migration of B atoms through the bulk rhodium lattice by RPBE+D4 (remark: the same calculation in r2SCAN missed its lab check) → interstitial B migration barrier 2.39 eV